With r2SCAN with hybrid band edges, we obtain for amorphous Ti0.7La0.3O1.85 on GaN (remark: a learned potential made the glass; this method failed a lab check: barrier for electrons) an electron barrier height of 1.02 eV.
With DFT-r2SCAN, we obtain for W in Pd at 600 K a ΔG_seg at grain boundaries of -0.253 eV, a GB segregation energy at the energetically preferred site of -0.555 eV and a solute misfit volume of -0.560 Å3.
With r2SCAN+rVV10 with HSE06 band edges, we obtain for the Y4C5(110)/SrGeO3(10-1) contact (remark: this method failed a lab check: a barrier's change between two metals on one substrate) an n-type Schottky barrier height of 0.41 eV and a p-type Schottky barrier height of 4.86 eV.
Calculations on Hf3Zr on amorphous ZrO2 with DFT-r2SCAN (remark: a learned potential made the glass) yield a vacuum work function of the separated metal slab of 3.570 eV and a rigid work of separation of 4.343 J/m².
With r2SCAN+rVV10 with HSE06 band edges, we obtain for WSe2(0001) with a LaGaO3(110) overlayer a valence-band edge of the film above that of the substrate of -2.04 eV and a conduction-band edge of the film above that of the substrate of 2.05 eV.
With a dielectric-dependent hybrid + SOC, we obtain for the CaHfxSn1−xO3 (x = 0.5)/La0.5Y0.5Al0.25Sc0.75O3 interface, pseudomorphic on CaHf0.5Sn0.5O3(001) (remark: this method failed a lab check: barrier for electrons) a conduction-band edge of the second layer above that of the first layer of 0.249 eV.
Calculations on the ScPd3(100)/Cu2CdGeTe4(001) contact with r2SCAN+rVV10 with HSE06 band edges (remark: this method failed a lab check: a barrier's change between two metals on one substrate) yield an n-type Schottky barrier height of 0.45 eV and a p-type Schottky barrier height of 0.08 eV.
Calculations on an a-Al0.6Sm0.4O1.5/GaN stack with r2SCAN with hybrid band edges (remark: a learned potential made the glass; this method failed a lab check: barrier for electrons; 4f levels left out) yield an electron barrier height of 2.006 eV.
With r2SCAN+rVV10, we obtain for V(110)/BaO(001) a film–substrate separation of 2.16 Å.
Calculations on an a-Zr0.6Tm0.4O1.8/InP stack with DFT-r2SCAN (remark: a learned potential made the glass; this method failed its lab check) yield an insulator density of 6.570 g cm⁻³ and a relative permittivity of the insulating film at optical frequencies of 4.123.
With DFT-r2SCAN, we obtain for H-terminated diamond(110) covered by Zr2Rh an areal energy density of the interface of 0.81 J/m².
With a dielectric-dependent hybrid + SOC, we obtain for BaHf0.5Ti0.5O3/La0.5Y0.5ScO3 on BaHf0.5Ti0.5O3(001) a valence-band edge of the first layer above that of the second layer of -0.061 eV, a calculated bandgap of the first layer of 4.217 eV and a calculated bandgap of the second layer of 6.099 eV.
Calculations on the Ba0.5Pb0.5Hf0.25Ti0.75O3/LaxBi1−xInO3 (x = 0.5) interface, pseudomorphic on La0.5Bi0.5InO3(001) with a dielectric-dependent hybrid + SOC yield a valence-band edge of the first layer above that of the second layer of -0.055 eV, a calculated bandgap of the first layer of 2.825 eV and a calculated bandgap of the second layer of 3.988 eV.
With r2SCAN+rVV10, we obtain for Al(001)/anatase-type TiO2(101) a film–substrate separation of 2.05 Å.
With r2SCAN+rVV10, we obtain for the Pt3Si(10-1)/GaAs(110) interface (remark: this method failed a lab check: work of separation) a work of separation (WoS) of 1.79 J/m².
With DFT-r2SCAN, we obtain for largely disordered Ca3Ir on top of a-ZrO2, with 4.5 interfacial O atoms per nm² (remark: a learned potential made the glass) a vacuum work function of the separated metal slab of 2.896 eV.
With r2SCAN with HSE06 band edges, we obtain for SiGe(001) covered by TiSb (remark: this method failed its lab check) an n-type Schottky barrier height of 0.41 eV and a p-type Schottky barrier height of 0.62 eV.
Calculations on β-Ga2O3(001) covered by YZn with r2SCAN with HSE06 band edges (remark: this method failed its lab check) yield an n-type Schottky barrier height of -0.13 eV and a p-type Schottky barrier height of 4.32 eV.
Calculations on NiAl(110)/AlF3(10−10) with r2SCAN+rVV10 with HSE06 band edges yield an n-type Schottky barrier height of 2.29 eV.
Calculations on Pm-3m ZrIr3(111) on I4122 CdAs2(100) with r2SCAN+rVV10 yield a shortest nearest-neighbour distance across the interface of 2.41 Å and an interfacial dipole of 0.45 eV.
Calculations on the SmRh(110)/AlAs(110) contact with r2SCAN+rVV10 with HSE06 band edges (remark: this method failed a lab check: a barrier's change between two metals on one substrate; 4f levels left out) yield an n-type Schottky barrier height of 0.60 eV and a p-type Schottky barrier height of 1.38 eV.
With r2SCAN+rVV10 with HSE06 band edges, we obtain for the 2D heterostructure MoTe2/In2Se3-tet (remark: this method failed a lab check: barrier for holes) a valence-band edge of the bottom layer above that of the top layer of -0.379 eV.
Calculations on Cmcm FeAl6(100) on P21/m HfS3(001) with r2SCAN+rVV10 (remark: this method failed a lab check: work of separation) yield a work of separation (WoS) of 1.31 J/m².
Calculations on tin replacing germanium or silicon at the interface of NiSi0.5Ge0.5(10-1) on Si0.5Ge0.5(111) (1.88×10¹⁴ per cm²) with DFT-HSE06 (remark: an idealized interface; the same calculation in r2SCAN failed its lab check) yield an impurity segregation energy (interface minus bulk Si0.5Ge0.5) of -0.51 eV, an impurity segregation energy (interface minus bulk NiSi0.5Ge0.5) of -0.47 eV, a partition energy in NiSi0.5Ge0.5 relative to Si0.5Ge0.5 of -0.04 eV and a ΔΦ_Bn (doped − undoped) of -0.04 eV.
Calculations on La3Pt on amorphous ZrO2 with DFT-r2SCAN (remark: a learned potential made the glass) yield a vacuum work function of the separated metal slab of 2.713 eV.
Calculations on W(110)/CuAlO2(01−12) with r2SCAN+rVV10 (remark: this method failed its lab check) yield an interfacial cleavage energy of 2.21 J/m², a W_adh (upper limit 2 × metal surface energy) of 2.21 J/m² and an equilibrium contact angle of 116 deg.
With r2SCAN+rVV10 with HSE06 band edges, we obtain for Fm-3m Ca(111) on P63/mmc InSe(0001) (remark: this method failed a lab check: a barrier's change between two metals on one substrate) an n-type Schottky barrier height of 0.94 eV and a p-type Schottky barrier height of 0.18 eV.
Calculations on the InxAl1−xP (x = 0.8125)/InAs1−xPx (x = 0.9375) interface, pseudomorphic on InP(110) with HSE06 + SOC yield a conduction-band edge of the second layer above that of the first layer of -0.201 eV, a valence-band edge of the first layer above that of the second layer of -0.099 eV, a calculated bandgap of the first layer of 1.614 eV and a calculated bandgap of the second layer of 1.313 eV.
Calculations on the InAs/InAs1−xPx (x = 0.25) interface, pseudomorphic on InAs(001) with HSE06 + SOC yield a conduction-band edge of the second layer above that of the first layer of 0.112 eV, a valence-band edge of the first layer above that of the second layer of 0.059 eV, a calculated bandgap of the first layer of 0.300 eV and a calculated bandgap of the second layer of 0.471 eV.
With r2SCAN+rVV10 with dielectric-dependent hybrid r2SCAN band edges, we obtain for CuAlSe2(103) with a CuInSe2(103) overlayer, fit 2 (remark: not checked against measurements) a valence-band edge of the film above that of the substrate of 0.31 eV and a conduction-band edge of the film above that of the substrate of -1.48 eV.
Calculations on CoTc on top of a-ZrO2 with r2SCAN with HSE06 band edges (remark: a learned potential made the glass; doubtful) yield a p-type Schottky barrier height of 3.589 eV.
With r2SCAN+rVV10 with HSE06 band edges, we obtain for the Ta(110)/MgAl2O4(110) contact (remark: this method failed a lab check: a barrier's change between two metals on one substrate) an n-type Schottky barrier height of 2.81 eV and a p-type Schottky barrier height of 4.46 eV.